Crystal  Space group  Case  Method  Remark  Result
the gas-phase dissociation TaF2Cl2 → TaF2Cl + Cl  -  -  CCSD(T)//ωB97X-D3(BJ)  not checked against measurements  D_0 4.10 eV
wurtzite-structured Al<sub>0.75</sub>Sc<sub>0.25</sub>N(0001) thin film with boron-terminated TiB<sub>2</sub>(0001) top and bottom electrodes shorted together  -  8 cation layers, cation-ordered alloy with the minority species in zigzag chains, AlB<sub>2</sub>-structured TiB<sub>2</sub> strained into lattice match with the film, sharp-interface monodomain model  TASK on r²SCAN+rVV10 geometries  the same calculation in r2SCAN+rVV10 missed its lab check; the electrode is strained by up to 6.8%; includes any change in the interface's bonding  Δφ<sub>Bn</sub> on switching P from pointing toward the electrode to pointing away from it -1.44 eV
gas-phase dissociative electron attachment e⁻ + SbCl2(NMe2) → SbCl2 + NMe2⁻  -  -  B2GP-PLYP-D3(BJ)//ωB97X-D3(BJ)  not checked against measurements  thermochemical threshold E<sub>th</sub>(0 K) 1.98 eV
R-stacked bilayer of trigonal prismatic WSe<sub>2</sub> with the top-layer anions directly above the bottom-layer metal atoms  -  -4% in-plane biaxial strain, sites labeled bottom to top, uppercase for anions and lowercase for cations  optB86b-vdW  not checked against measurements; sensitive to the choice of valence shells  vdW gap d<sub>vdW</sub> (atomic plane to atomic plane) 3.262 angstrom
α-quartz SiO<sub>2</sub>  P3<sub>2</sub>21  Cu<sub>Si</sub> defect, charge +1, spin 2, about C2 symmetry, nucleus: O with 1 Si at 1.69 Å and 1 Cu at 1.98 Å, 1.98 Å from the atom with the most spin, mean of 2 alike  DFT-HSE06  a lower, rearranged state exists  principal component of A(¹⁷O) with the smallest absolute value 10.0 MHz; ¹⁷O A-tensor eigenvalue of intermediate magnitude 18.4 MHz; ¹⁷O A-tensor eigenvalue of largest magnitude -79.7 MHz; core contribution to the ¹⁷O Fermi contact term 29.4 MHz
amorphous In-Ga-Zn oxide (In:Ga:Zn = 1:2:1)  -  Zn atom (neighbours O at 1.88, 1.92 and 2.00 Å; nearest metal Ga at 3.10 Å; 2.35 Å from the defect) at an O vacancy (charge +1; the missing O was bonded to 1 In, 1 Ga and 1 Zn; nearest metals Ga at 1.9 Å, Zn at 2.3 Å, In at 2.5 Å, Ga at 3.2 Å and Zn at 3.2 Å)  LAK on r²SCAN geometries  a learned potential made the glass; this form is never the stable one in HSE06  integrated s spin density within the atom's PAW sphere 0.001 electrons; on-site p spin magnetisation within the PAW radius 0.002 electrons; d-projected spin population within the atomic PAW sphere 0.007 electrons
AlH2(Me-amd) adsorbed on Al/Co-terminated CoAl(110)  -  Me-amd: N,N'-dimethylacetamidinate  optB88-vdW//rev-vdW-DF2  the same calculation in rev-vdW-DF2 missed its lab check on binding energies  harmonic ΔG<sub>ads</sub> at 200 °C, 10 Pa -2.23 eV; harmonic ΔG<sub>ads</sub> at 300 °C, 10 Pa -1.96 eV; harmonic ΔG<sub>ads</sub> at 400 °C, 10 Pa -1.69 eV
TiAl<sub>3</sub>  I4/mmm  Ti-rich by 0.2 at.%, D0_22 phase  r²SCAN + dilute-defect thermodynamics  this method missed its lab check on diffusion in compounds; uses lower magnetic states in which it wasn't relaxed  Arrhenius activation energy of D<sub>c</sub> for the Ti antisite-vacancy pair at 300 °C, including defect formation and migration 3.66 eV
oxygen-vacancy–nitrogen complex near the interface of an amorphous Al<sub>2</sub>O<sub>3</sub> film on amorphous InGaZn<sub>4</sub>O<sub>7</sub>  -  d<sub>int</sub> = 6.4 Å (in a-InGaZn<sub>4</sub>O<sub>7</sub>, from interface #1)  DFT-HSE06  one site in one model; includes a wider rearrangement of the stack; this method missed its lab check  trap energy E<sub>T</sub> − E<sub>V</sub> for the +3/+2 transition, with respect to the a-InGaZn<sub>4</sub>O<sub>7</sub> valence band 1.21 eV; trap energy E<sub>T</sub> − E<sub>V</sub> for the +2/+1 transition, with respect to the a-InGaZn<sub>4</sub>O<sub>7</sub> valence band 1.47 eV
bare Ru(0001)  -  tetrakis(ethylmethylamido)hafnium adsorbed on a full inhibitor layer of 3-hexyne (bound by hexyne → C6H9* + ½ H2; 3.2 per nm²), 1.57 nm² cell  r²SCAN+rVV10  -  shortest intermolecular H···H contact (molecule to inhibitor) 2.05 angstrom; Δz of the precursor's Hf from the undisturbed layer's top heavy atom, positive above it 3.3 angstrom; q<sub>Bader</sub> of the adsorbed molecule 0.01 e
gas-phase dissociation SbH2(tBu)⁻ → SbH(tBu)⁻ + H  -  -  ωB97M-V//ωB97X-D3(BJ)  not checked against measurements; the ion is at best metastable  dissociation energy D_0 1.02 eV
Al<sub>2</sub>Cu  I4/mcm  B<sub>i</sub> defect, lowest-energy site, B coordinated by 5 Al and 2 Cu  DFT-r2SCAN  -  QTAIM atomic charge q(B) -2.66 e; V<sub>Bader</sub>(B) 18.6 Å³
zinc-blende GaSb  F-43m  C on Ga's site, charge +1, no free-carrier scattering  HSE06 (partly with r²SCAN force constants) + T-matrix and Boltzmann transport  the same calculation in r2SCAN missed its lab check on dopants that give free carriers; the defect's scattering is probably a little low  defect density threshold for 10% suppression of κ<sub>ph</sub> at room temperature 2e+19 cm⁻³; defect density threshold for 50% suppression of κ<sub>ph</sub> at room temperature 3.3e+20 cm⁻³
dimerized Si(100) (2×1) with a monolayer of H, one on each dimer atom  -  O atom (in C5H9O2; bonded to C, and to Si of the surface; accepting an H bond from O) of reacted acetylacetone (enol) (turned into C5H9O2 (with H from the slab, on Si)), surface coverage 0.85 nm⁻²  PBEsol ΔSCF on r²SCAN+rVV10 geometries  other products may be lower  O 1s binding energy (referenced to the vacuum level of the adsorbate-free surface, calibrated to one measured line) 536.41 eV
clean (111) facet of Cu  -  HfCl4 adsorbed on a full inhibitor layer of acetylacetone (enol) (bound by Hacac → C5H7O2* + ½ H2; 2.7 per nm²), less one molecule per cell,, supercell area of 1.48 nm²  rev-vdW-DF2//r²SCAN+rVV10  not checked against measurements; its electronic state is in doubt; the inhibitors move aside, over an unknown barrier  adsorption energy for molecular (undissociated) adsorption, negative if favourable -1.89 eV
gaseous SiF3(NiPr2)  -  name: (diisopropylamino)trifluorosilane  ωB97X-D3(BJ)  -  center–ligand internuclear distance R(Si–F) 1.586 angstrom; Si–N distance 1.673 angstrom; smallest angle between two Si–F bonds at the same Si atom 105 deg; maximum F–Si–F valence angle 108 deg; smallest ∠(F–Si–N) 111 deg; largest ∠F–Si–N 115 deg
SiMe4 adsorbed on bare Si0.5Ge0.5(100), with buckled dimers (p(2×2))  -  undissociated, 0.82 molecules/nm²  HSE06-D3//r²SCAN+rVV10  the same calculation in r2SCAN+rVV10 missed its lab check; one random arrangement of the alloy  E<sub>ads</sub> (negative for stable adsorption) -0.67 eV
vacancy-compensated Mn-doped Hf<sub>0.5</sub>Zr<sub>0.5</sub>O<sub>2</sub> (monoclinic, P21/c) with 3.12% Mn on cation sites and 1.56% vacancies on O sites  -  zero pressure, one Zr<sub>16</sub>Hf<sub>15</sub>MnO<sub>63</sub> SQS  DFT-HSE06  -  mean static k value at fixed strain 18.0; lowest principal static κ at fixed strain 15.3; intermediate principal static dielectric constant at constant strain 18.6; largest principal static dielectric constant at fixed strain 19.9
gaseous Al(PH3)  -  name: (phosphine)aluminium  ωB97M-V//ωB97X-D3(BJ)  -  ΔE for cation relaxation from the neutral equilibrium structure -0.21 eV; anion relaxation energy (E<sub>relaxed</sub> − E<sub>neutral</sub> geometry) -0.11 eV
octafluorocyclobutane adsorbed on bare anatase TiO2(101)  -  coverage 0.86 per nm², intact  RPBE-D3//r²SCAN+rVV10  not checked against measurements  E<sub>ads</sub> (negative for stable adsorption) -0.24 eV
an isolated pair of neutral C and Na atoms  -  lowest electronic state found, head-on collision, by centre-of-mass energy  scalar-relativistic r²SCAN  not checked against measurements  distance of closest approach r<sub>0</sub> at E = 1000 eV 0.258 angstrom; distance of closest approach r<sub>0</sub> at E = 3000 eV 0.1402 angstrom
near-interface Si dangling bond (three Si–C back bonds) in Al<sub>2</sub>O<sub>3</sub>/4H-SiC(0001) after F addition  -  interface 1 (Al<sub>2</sub>O<sub>3</sub> on the silicon face, (0001), of 4H-SiC), 0.9 Å into the 4H-SiC  DFT-HSE06  one site in one model; the site was built around H, so may be tight; a lower structure may be missing; not checked against measurements  energy required to remove the F atom to a free neutral atom at fixed defect charge 0 6.54 eV; energy gained on binding a free F atom with the Fermi level at the top of the 4H-SiC valence band 4.89 eV; energy released on binding a free F atom with the Fermi level in the middle of the 4H-SiC band gap 6.46 eV; F binding energy E<sub>b</sub> (free-atom reference, positive if bound, E<sub>F</sub> at the 4H-SiC CBM) 5.95 eV
amorphous La2O3 on amorphous SiO2  -  O atom (bonded to 3 La at 2.28 to 2.31 Å; 5.7 Å into the amorphous La2O3 from the interface) in a stack  DFT-HSE06  one small model of the interface  q<sub>IAO</sub>(O) in the ground state -0.68 e
alpha-Al<sub>2</sub>O<sub>3</sub>  R-3c  aluminum vacancies, charge state -3, free-carrier scattering neglected, defect concentration 1 × 10²⁰ cm⁻³, T = 300 K, RTA  HSE06 (partly with r²SCAN force constants) + T-matrix and Boltzmann transport  the same calculation in r2SCAN missed its lab check on dopants that give free carriers; the defect's scattering is probably a little low; the change in the bonds probably reaches beyond the atoms calculated; a lower structure may have been missed; this charge state may not be the stable one  50% accumulation frequency of the lattice thermal conductivity 3.9 THz; phonon mean free path at 50% cumulative thermal conductivity 61 nm